DFT-PBE gives neutral Li_i in GaAl5Sb6 (P3m1, No. 156) (pure-element reservoirs, 36-atom supercell) a defect formation energy of 0.25 eV.
PBE+D3(BJ) gives neutral V_O (3-fold site) in Cs2PbO3 (Cmcm, No. 63) (pure-element reservoirs, 36-atom supercell) (remark: doubtful: it includes the strain energy of another functional's geometry) a defect formation energy of 1.25 eV.
r²SCAN+D4 gives neutral V_S in Ag2GaAlS4 (I-4, No. 82) (pure-element reservoirs, 32-atom supercell) (remark: doubtful: it includes the strain energy of another functional's geometry) a defect formation energy of 2.82 eV.
SCAN predicts that neutral Mg_Au in CsCl-type MgAu (magnesium-rich, 32 atoms/cell) (remark: doubtful: it includes the strain energy of another functional's geometry) has a defect formation energy of -0.84 eV.